According to r2SCAN with HSE06 band edges, a missing oxygen atom in ZrCuSiAs-type ZnLaAsO in P4/nmm, #129 (defect formation energy minimized over growth conditions) (remark: further charges may be stable) has a formation energy E_f of the defect with charge +2 for a Fermi level at the top of the valence band of -0.07 eV and a formation energy E_f of the defect with charge +1 for a Fermi level at the top of the valence band of 0.46 eV.

According to HSE, fluorine replacing oxygen in huntite-type HoAl3B4O12 (9e site (0.85, 0, 0.5)) (remark: 4f levels left out) has a transition level ε(1+/1-) measured from the VBM of 5.71 eV and a transition level ε(1+/1-) measured down from the CBM of 1.81 eV.

At the HSE level, aluminum replacing zinc neighboring copper replacing zinc in wurtzite ZnO shows a total magnetisation (charge state +1) of 1 μB and a total magnetisation (charge state 0) of 0 μB.

According to r²SCAN, carbon replacing oxygen neighboring niobium replacing hafnium in monoclinic HfO2 has an E_rel (lowest found at r = 4.6 Å, q = -1, zero at the nearest pair) of 1.27 eV and an E_rel (lowest found at r = 4.92 Å, q = -1, zero at the nearest pair) of 1.31 eV.